DFT results

Compound & Space group & Case & Theory & E_vac − E_CBM [eV] \\
\hline
MgGa2S4 & C2/c & (010) surface, ending in MgGa2S4 over 2 S, from the bulk band edges & r2SCAN & 3.55 \\
tetragonal BeZnSi₂As₄ & I4̄, no. 82 & (110) facet, top layer BeSiAs₂, then ZnSiAs₂, from the bulk band edges & r2SCAN & 3.95 \\